First-principles data

## TaW6Al (P4/mmm), Si substituting for Al, 1 in 4
PBEsol results
density of states within about 0.4 eV of the Fermi energy: 0.679 states/eV per atom